Crystal & Theory & Fluorine-hydrogen distance in the activated complex (bond being broken) [Å] & Magnitude of the TS imaginary frequency with the slab atoms held fixed [1/cm] & Total net Bader charge of the adsorbed species in the TS geometry [e] & E$_{ZPE}$(TS) − E$_{ZPE}$(IS) [eV] \\
\hline
dissociation of HF* into F* and H* on the Al-terminated ZrAl$_3$(110) surface of the D0₂₃ phase & rev-vdW-DF2 & 1.16 & 743 & -0.57 & -0.13 \\